Computed values

Within r²SCAN+rVV10, the intralayer Se interstitial in freestanding monolayer 2H-WSe2 under 4% biaxial tensile strain is found to have a stable charge state at midgap Fermi level of 0.00 e.
intralayer Mo interstitial in free-standing monolayer 2H-MoTe2 was studied in r²SCAN+rVV10, where its stable charge state at midgap Fermi level equals 0.00 e.
Within rev-vdW-DF2, Bi adsorbed on free-standing single-layer h-BN is found to have a stable charge state at midgap Fermi level of 0.00 e.
(NH3)_S in free-standing monolayer 2H-MoS2 was studied in dielectric-dependent range-separated hybrid r²SCAN, where its stable charge state at midgap Fermi level equals 0.00 e, its upper limit of the stable charge-state range equals 1 e and its lower limit of the stable charge-state range equals -1 e.